{"compound": "the reaction Mo(N(CH3)2)4* → Mo(CH3NCH2)(N(CH3)2)3* + H* on Mo(321)", "method": "harmonic transition-state theory on r2SCAN+rVV10//rev-vdW-DF2", "remark": "the same calculation in rev-vdW-DF2 missed its lab check on barriers; the barrier may be far too high, as the path may not begin at the reactant's lowest pose", "log10 of the forward rate constant in s⁻¹ at 200 °C": 8.6, "log10 of the forward rate constant in s⁻¹ at 300 °C": 9.4, "log10 of the forward rate constant in s⁻¹ at 400 °C": 10.0, "log10(k_rev/s⁻¹) at 300 °C, per site at unit coverages": 0.2, "common logarithm of the reaction probability per molecule striking the surface from the gas at 300 °C": 0.0}
{"compound": "SiHCl(ads) → SiCl(ads) + H(ads) on CoSi2(110) with mixed Co/Si termination", "method": "harmonic transition-state theory on RPBE//rev-vdW-DF2", "log10 of the forward rate constant in s⁻¹ at 200 °C": 13.0, "log10 of the forward rate constant in s⁻¹ at 300 °C": 13.1, "log10 of the forward rate constant in s⁻¹ at 400 °C": 13.1, "log10(k_rev/s⁻¹) at 300 °C, per site at unit coverages": 8.6}
{"compound": "CH3CHCH2(a) → CH3CHCH(a) + H(a) on the Rh(111) facet", "method": "harmonic transition-state theory on optB88-vdW//rev-vdW-DF2", "remark": "the same calculation in rev-vdW-DF2 missed its lab check on barriers", "log10 of the forward rate constant in s⁻¹ at 200 °C": 8.3, "log10 of the forward rate constant in s⁻¹ at 300 °C": 9.1, "log10 of the forward rate constant in s⁻¹ at 400 °C": 9.7, "log10(k_rev/s⁻¹) at 300 °C, per site at unit coverages": 8.2, "common logarithm of the reaction probability per molecule striking the surface from the gas at 300 °C": 0.0}
{"compound": "the reaction CCHO* → CCO* + H* on Ru(10-11)", "method": "harmonic transition-state theory on optB88-vdW//rev-vdW-DF2", "remark": "the same calculation in rev-vdW-DF2 missed its lab check on barriers", "log10 of the forward rate constant in s⁻¹ at 200 °C": 8.7, "log10 of the forward rate constant in s⁻¹ at 300 °C": 9.7, "log10 of the forward rate constant in s⁻¹ at 400 °C": 10.4, "log10(k_rev/s⁻¹) at 300 °C, per site at unit coverages": 4.6}
{"compound": "hydrogen loss from adsorbed CH3NCH2 (CH3NCH2* → CH2NCH2* + H*) on the Mo/Si-terminated (110) slab of tetragonal MoSi2", "method": "harmonic transition-state theory on rev-vdW-DF2", "remark": "this method missed its lab check on barriers", "log10 of the forward rate constant in s⁻¹ at 200 °C": 4.7, "log10 of the forward rate constant in s⁻¹ at 300 °C": 6.2, "log10 of the forward rate constant in s⁻¹ at 400 °C": 7.2, "log10(k_rev/s⁻¹) at 300 °C, per site at unit coverages": 8.7, "common logarithm of the reaction probability per molecule striking the surface from the gas at 300 °C": 0.0}
{"compound": "reaction C2H6* → C2H5* + H* on Si-terminated ZrSi2(021) (axes c < a < b)", "method": "harmonic transition-state theory on rev-vdW-DF2", "remark": "this method missed its lab check on barriers; the barrier may be too low, as DFT didn't follow the whole path", "log10 of the forward rate constant in s⁻¹ at 200 °C": -0.6, "log10 of the forward rate constant in s⁻¹ at 300 °C": 1.4, "log10 of the forward rate constant in s⁻¹ at 400 °C": 2.8, "log10(k_rev/s⁻¹) at 300 °C, per site at unit coverages": -4.1, "common logarithm of the reaction probability per molecule striking the surface from the gas at 300 °C": -10.8}
{"compound": "elementary step AlH3I(ads) + Cu(ads) → AlH2I(ads) + CuH(ads) on θ-CuAl2(001) with Al termination", "method": "harmonic transition-state theory on optB88-vdW//rev-vdW-DF2", "remark": "the same calculation in rev-vdW-DF2 missed its lab check on barriers; the surface itself rearranges", "log10 of the forward rate constant in site⁻¹ s⁻¹ at 200 °C and unit coverages": 10.2, "log10 of the forward rate constant in site⁻¹ s⁻¹ at 300 °C and unit coverages": 10.8, "log10 of the forward rate constant in site⁻¹ s⁻¹ at 400 °C and unit coverages": 11.2}
{"compound": "conversion of the adsorbed acetylacetonate complex Al(acac)Cl to Al(acac)* and Cl* on CoAl(110) terminated by a mixed aluminum–cobalt layer", "system": "acac: acetylacetonate", "method": "harmonic transition-state theory on optB88-vdW//rev-vdW-DF2", "remark": "the same calculation in rev-vdW-DF2 missed its lab check on barriers; the program warned about an electronic state", "log10 of the forward rate constant in s⁻¹ at 200 °C": 9.9, "log10 of the forward rate constant in s⁻¹ at 300 °C": 10.9, "log10 of the forward rate constant in s⁻¹ at 400 °C": 11.5}
{"compound": "the reaction MoO2Cl2* → MoOCl2* + O* on Si-terminated Mo3Si(110)", "method": "harmonic transition-state theory on rev-vdW-DF2", "remark": "this method missed its lab check on barriers; it probably has a faster way to split", "log10 of the forward rate constant in s⁻¹ at 200 °C": 5.9, "log10 of the forward rate constant in s⁻¹ at 300 °C": 7.2, "log10 of the forward rate constant in s⁻¹ at 400 °C": 8.2, "log10(k_rev/s⁻¹) at 300 °C, per site at unit coverages": 7.0, "common logarithm of the reaction probability per molecule striking the surface from the gas at 300 °C": 0.0}
{"compound": "CHCHC* → CHC* + CH* on the Si-terminated TiSi(210) surface (b < c < a)", "method": "harmonic transition-state theory on rev-vdW-DF2", "remark": "this method missed its lab check on barriers", "log10 of the forward rate constant in s⁻¹ at 200 °C": -0.9, "log10 of the forward rate constant in s⁻¹ at 300 °C": 1.6, "log10 of the forward rate constant in s⁻¹ at 400 °C": 3.3, "log10(k_rev/s⁻¹) at 300 °C, per site at unit coverages": 6.1}
{"compound": "CCCCC* → CCC* + C2* on Al/Ir-terminated IrAl(110)", "method": "harmonic transition-state theory on optB88-vdW//rev-vdW-DF2", "remark": "the same calculation in rev-vdW-DF2 missed its lab check on barriers", "log10 of the forward rate constant in s⁻¹ at 200 °C": -0.8, "log10 of the forward rate constant in s⁻¹ at 300 °C": 1.5, "log10 of the forward rate constant in s⁻¹ at 400 °C": 3.1, "log10(k_rev/s⁻¹) at 300 °C, per site at unit coverages": 1.3}
{"compound": "reaction iPr-amd* → CH3CH(CH3)NC(CH3)NC(CH3)CH3* + H* on Al/Ni-terminated NiAl(110)", "system": "iPr-amd: N,N'-diisopropylacetamidinate", "method": "harmonic transition-state theory on RPBE//rev-vdW-DF2", "log10 of the forward rate constant in s⁻¹ at 200 °C": -4.5, "log10 of the forward rate constant in s⁻¹ at 300 °C": -1.6, "log10 of the forward rate constant in s⁻¹ at 400 °C": 0.4, "log10(k_rev/s⁻¹) at 300 °C, per site at unit coverages": 5.1}